First-principles data

beta-Ga2O3 in C2/m, Li on Ga's site next to Zr on Ga's site, charge 0, spin 1/2, on the Ga site with 4 O at a mean 1.84 Å and the Ga site with 6 O at a mean 2.00 Å, about C1 symmetry, nucleus: Ga with 6 O at 1.92 to 2.07 Å, 2.0 Å from the atom with the most spin | r2SCAN on HSE06 geometries (remark: the sign means little, as η is near 1) | quadrupole coupling eQVzz/h of ⁶⁹Ga 9.01 MHz
GaN, Ag<sub>Ga</sub> center, charge 0, spin 1, about Cs symmetry, nucleus: Ga with 4 N at 1.92 to 1.96 Å, 3.86 Å from the atom with the most spin, mean of 2 alike | PBEsol on HSE06 geometries | quadrupole coupling eQVzz/h of ⁶⁹Ga 5.48 MHz | net spin on the atom (in its Voronoi cell) 0.006 electrons